DFT results

PBEsol on rescaled r2SCAN geometries run on Ta2AlC (P6_3/mmc, no. 194), B bound to the Al vacancy (remark: not checked against measurements; the lowest interstitial has a host atom off its site, which may take a high barrier to reach; in the undisturbed crystal it would dissolve less, bind to vacancies more strongly and perhaps move faster) finished: common logarithm of the vacancy content per matrix atom that puts half of the B in B–vacancy complexes at 100 °C = -24.0, common logarithm of the vacancy content per matrix atom that puts half of the B in B–vacancy complexes at 400 °C = -13.9, common logarithm of the vacancy content per matrix atom that puts half of the B in B–vacancy complexes at 800 °C = -9.3